First-principles data

[DFT-r2SCAN] L10 manganese aluminum: real part of the relative permittivity at 633 nm = -0.32, absorptive part ε_2 of the complex permittivity for 633 nm light = 18
[DFT-r2SCAN] Mn5Rh (Cmmm): real part of the relative permittivity at 633 nm = 5.8, absorptive part ε_2 of the complex permittivity for 633 nm light = 25
[DFT-r2SCAN] NbMo4Cr (P4/mmm): real part of the relative permittivity at 633 nm = -2.4, absorptive part ε_2 of the complex permittivity for 633 nm light = 32
[DFT-r2SCAN] gold(I) phosphide (Au3P) (Pmmn): real part of the relative permittivity at 633 nm = -4.0, absorptive part ε_2 of the complex permittivity for 633 nm light = 27
[DFT-r2SCAN] YbMgAu (Pnma): real part of the relative permittivity at 633 nm = -10, absorptive part ε_2 of the complex permittivity for 633 nm light = 15
[DFT-r2SCAN] Mg8In2Ga (C2/m): real part of the relative permittivity at 633 nm = -34, absorptive part ε_2 of the complex permittivity for 633 nm light = 17
[DFT-r2SCAN] Y5CuS4 (C2/m): real part of the relative permittivity at 633 nm = -4.9, absorptive part ε_2 of the complex permittivity for 633 nm light = 8.7
[DFT-r2SCAN] SrAuIn (P-6m2): real part of the relative permittivity at 633 nm = -10, absorptive part ε_2 of the complex permittivity for 633 nm light = 14
[DFT-r2SCAN] Sc2NbN3 (Pnma): real part of the relative permittivity at 633 nm = -5.9, absorptive part ε_2 of the complex permittivity for 633 nm light = 3.0
[r²SCAN+rVV10] La2SI2 (R-3m): real part of the relative permittivity at 633 nm = 4.1, absorptive part ε_2 of the complex permittivity for 633 nm light = 6.0
[DFT-r2SCAN] Zr4Zn2N (Fd-3m): real part of the relative permittivity at 633 nm = 2.0, absorptive part ε_2 of the complex permittivity for 633 nm light = 20
[DFT-r2SCAN] Pd8Au2Se (Imm2): real part of the relative permittivity at 633 nm = -7.6, absorptive part ε_2 of the complex permittivity for 633 nm light = 19
[DFT-r2SCAN] TiPt12Sn3 (P4/mmm): real part of the relative permittivity at 633 nm = 12, absorptive part ε_2 of the complex permittivity for 633 nm light = 38
[DFT-r2SCAN] Ca2Pd7GaP3 (I-4m2): real part of the relative permittivity at 633 nm = -0.92, absorptive part ε_2 of the complex permittivity for 633 nm light = 15
[r²SCAN+rVV10] Y6Rh2Te3S (C2/m): real part of the relative permittivity at 633 nm = 10, absorptive part ε_2 of the complex permittivity for 633 nm light = 4.8
[r²SCAN+rVV10] Ba2PdSn (R3m): real part of the relative permittivity at 633 nm = -3.6, absorptive part ε_2 of the complex permittivity for 633 nm light = 7.6